Calculated properties

harmonic transition-state theory on optB88-vdW//rev-vdW-DF2 run on IrCl₃(ads) → IrCl₂(ads) + Cl(ads) on Ir(111) at an O precoverage of 9.7 nm⁻², 1.03 nm² cell (remark: the same calculation in rev-vdW-DF2 missed its lab check on clean surfaces' barriers; the layer rearranges into a higher form than its reference, and a lower one may exist; the search may have missed a lower arrangement of the layer; may be too fast, as any rise to the separated fragments isn't counted) finished: log10 k_f(200 °C) in s⁻¹ = 8.5, log10 k_f(300 °C) in s⁻¹ = 9.4, log10 k_f(400 °C) in s⁻¹ = 10.0, base-10 logarithm of the reaction probability per incident gas molecule at 300 °C, if not blocked by the layer = 0.0
harmonic transition-state theory on rev-vdW-DF2 run on the reaction (CH3)3CNH2* → CH3C(CH2)(CH3)NH2* + H* on Ru(0001) precovered with 1.3 PhEt per nm², 1.59 nm² cell, PhEt: ethylbenzene (remark: this method missed its lab check on clean surfaces' barriers; may be too fast, as any rise to the separated fragments isn't counted) finished: log10 k_f(200 °C) in s⁻¹ = 6.5, log10 k_f(300 °C) in s⁻¹ = 7.5, log10 k_f(400 °C) in s⁻¹ = 8.2
harmonic transition-state theory on RPBE//rev-vdW-DF2 run on Rh(CH₂CHCH₂)₃* → Rh(CH₂CHCH₂)₂(CH₂CHCH)* + H* on Rh(211) precovered with 2.2 CH₂CHCH₂/nm², 1.78 nm² cell (remark: may be too fast, as any rise to the separated fragments isn't counted; the reactant is unbound in this method, so this means little) finished: log10 k_f(200 °C) in s⁻¹ = 12.1, log10 k_f(300 °C) in s⁻¹ = 12.3, log10 k_f(400 °C) in s⁻¹ = 12.4
harmonic transition-state theory on optB88-vdW//rev-vdW-DF2 run on Mo(CH₂CHCH₂)₃(CH₂CHCH)(ads) → Mo(CH₂CHCH₂)₃(ads) + CH₂CHCH(ads) on O-covered Mo(110), initial O coverage 9.1 atoms nm⁻², 1.75 nm² cell (remark: the same calculation in rev-vdW-DF2 missed its lab check on clean surfaces' barriers) finished: log10 k_f(200 °C) in s⁻¹ = 8.7, log10 k_f(300 °C) in s⁻¹ = 9.6, log10 k_f(400 °C) in s⁻¹ = 10.3, log10 of the reverse reaction rate per site in s⁻¹ at unit coverages and 300 °C = 2.7
harmonic transition-state theory on rev-vdW-DF2 run on the reaction Ru(C2H5)Cl3* → RuCl3* + C2H5* on Al/Ru-terminated RuAl(110) (remark: this method missed its lab check on barriers; further bonds break past the saddle) finished: log10 k_f(200 °C) in s⁻¹ = 7.3, log10 k_f(300 °C) in s⁻¹ = 8.3, log10 k_f(400 °C) in s⁻¹ = 8.9, log10 of the reverse reaction rate per site in s⁻¹ at unit coverages and 300 °C = 10.7